Simulation summary

Within r²SCAN+rVV10//rev-vdW-DF2, the dissociation of adsorbed AlHF into adsorbed AlH and F on Ir(111) (remark: the same calculation in rev-vdW-DF2 missed its lab check; a bond is so stretched that an adsorbate may be little more than its pieces; the top lies below the separated reactants or products) is found to have a forward activation barrier from the adsorbed reactant of 2.50 eV.

N_O in amorphous In-Ga-Zn-O (In:Ga:Zn = 1:1:2) (fourfold O site in the pristine host, with Ga at 1.88 Å and Zn at 2.02, 2.07 and 2.08 Å) was studied in HISS (remark: a learned potential made the glass; not checked against measurements, and a related check on crystals missed; one site in one model; may include the glass's own relaxation; includes a lasting rearrangement of the glass), where its (1-/1+) transition level below the conduction band equals 1.99 eV and its (1-/1+) transition level above the valence band equals 1.48 eV.

I in place of one Al atom 2.5 Å below the Al/Sc-terminated Al3Sc(111) surface was studied in rev-vdW-DF2 (remark: this method missed its lab check on pure metals; metastable, as the impurity lies over 1 eV lower away from the site), where its I_Al defect formation energy with chemical potentials fixed by gas-phase HI minus ½ H2 for I and the elemental solid for Al equals 1.43 eV and its ΔE_seg (this site minus the equivalent site at 4.9 Å depth) equals -0.44 eV.

Within r²SCAN, a free-standing 0.59 nm diameter [100] nanowire of TiN (space group Fm-3m) (12 atoms per repeat, as Ti6N6) is found to have an average relaxation-induced bond strain with respect to the ideal as-cut geometry of -1.8 % and a maximum transverse internuclear separation d_max in the wire of 4.7 Å.

Within HSE06 ΔSCF, a Zn atom (bonded to 4 O at 1.94 to 2.00 Å; 4.1 Å from the defect's centre; 3.1 Å into the amorphous InGaZnO4 from the interface) at a Ga vacancy with added H (charge -2; 2.9 Å into the amorphous InGaZnO4 from the interface) in a stack of amorphous SiO2 on amorphous InGaZnO4 (remark: atoms' shifts narrowly missed their lab check; one small model of the interface; includes a wider rearrangement of the stack) is found to have a Zn 2p BE shift (reference: mean peak position inside the amorphous InGaZnO4, defect absent) of -0.48 eV.

Within ωB97M-V//ωB97X-D3(BJ), the dissociation of gas-phase RuO(OH)⁺ into Ru(OH)⁺ and O (remark: not checked against measurements; unsure, as CCSD(T) disagrees) is found to have an energy change on dissociation at 0 K of 4.38 eV.

V_O with 2 added H near the a-Al2O3/a-InGaZnO4 interface (z = 2.0 Å into amorphous Al2O3, with z = 0 at interface 1) was studied in HSE06 (remark: one site in one model; a lower structure may be missing; the passivant doesn't stay bonded at the defect; includes a wider rearrangement of the stack; an unsure charge correction; its depth differs with its charge; not checked against measurements), where its reaction energy of passivation with H2 as the atomic reservoir, E_F at midgap of amorphous InGaZnO4 (negative if exothermic) equals -3.18 eV.

Within harmonic transition-state theory on rev-vdW-DF2, the reaction PO* → O* + P* on Al-terminated Al3Ti(110) (remark: this method missed its lab check on barriers; the saddle is mainly another motion than the bond's breaking) is found to have a log10(k_f/s⁻¹) at 200 °C of 11.4, a log10(k_f/s⁻¹) at 300 °C of 11.6, a log10(k_f/s⁻¹) at 400 °C of 11.8 and a common logarithm of the rate constant of the back reaction in s⁻¹ per site, at 300 °C and unit coverages of -2.5.

Within ωB97M-V//r²SCAN+rVV10, a full inhibitor layer of (dimethylamino)trimethylsilane (bound by SiMe3(NMe2) + H* → SiC3H9* + C2H7N) on a-HfO2 slab with 6.7 surface OH per nm² (1.19 nm² supercell, coverage of 2.5 molecules/nm²) (remark: r2SCAN+rVV10 missed its lab check on layers' densities and losses; one patch of a glass that a learned potential made; sensitive to the site) is found to have an average energy change of the reaction per molecule of -0.96 eV and a ΔE_rxn for re-adsorbing the most weakly bound molecule of -0.81 eV.

Ta lattice sites left vacant at random in tantalum carbide TaC (space group Fm-3m, cubic) (concentration 24% on the tantalum sublattice, 12.0 per 100 sites overall) was studied in r²SCAN on PBEsol geometries (remark: some light atoms bonded to each other), where its density of states at the Fermi level equals 0.28 states/(eV atom).

Within r²SCAN+rVV10, bis(cyclopentadienyl)dihydridomolybdenum adsorbed on a full inhibitor layer of aniline (bound by aniline → C6H6N* + ½ H2; 2.0 per nm²), less one molecule per cell, on bare W(110) slab (supercell area of 1.48 nm²) (remark: not checked against measurements) is found to have a non-dissociative adsorption energy (negative if bound) of -4.73 eV.

the gas-phase dissociation Mg(NMe2)⁻ → Mg + NMe2⁻ was studied in ωB97M-V//ωB97X-D3(BJ) (remark: not checked against measurements), where its energy change on dissociation at 0 K equals 1.79 eV.

Within dielectric-dependent range-separated hybrid r²SCAN, P on Se's site beside a vacancy of Se in the same plane in free-standing monolayer 2H-WSe2 (remark: such values missed their lab check) is found to have a (1-/0) acceptor level above the valence band of 0.94 eV, a (1-/0) acceptor level below the conduction band of 1.64 eV and a CTL (0/-1) w.r.t. vacuum of -4.83 eV.

Within r²SCAN, an In atom (bonded to 5 O; to 4 O without the defect; 3.60 Å from the defect) at an O vacancy (charge +2; the missing O was bonded to 4 In; nearest metals In at 2.2 Å, In at 2.3 Å, In at 2.3 Å, In at 2.7 Å and In at 3.6 Å) in a-In2O3 (remark: such values missed their lab check, which had only other elements; a learned potential made the glass; includes a lasting rearrangement of the glass) is found to have a C_Q(¹¹⁵In) of -204 MHz and an EFG asymmetry parameter η of 0.61.

An In atom (bonded to 5 O; 3.95 Å from the defect) at an O vacancy (charge +2; the missing O was bonded to 3 In and 1 Zn; nearest metals Zn at 1.9 Å, In at 2.3 Å, In at 2.4 Å, In at 2.6 Å and In at 3.4 Å) in amorphous In-Ga-Zn oxide (In:Ga:Zn = 3:1:2) was studied in LAK on r²SCAN geometries (remark: such values missed their lab check, which had only other elements; a learned potential made the glass; includes a lasting rearrangement of the glass), where its C_Q(¹¹⁵In) equals -198 MHz.

N on O's site next to W on In's site in InGaZnO4 (space group P2/m) (Ga and Zn ordered in rows, charge +2, on the In site with 6 O at 2.17 to 2.23 Å and the O site with 1 Ga at 1.94 Å and 3 In at 2.21 to 2.23 Å) was studied in r²SCAN (remark: such values missed their lab check), where its ΔE_B(O 1s) relative to the perfect crystal (initial state, mean of 2 atoms 3.6 Å from the defect centre) equals 0.53 eV.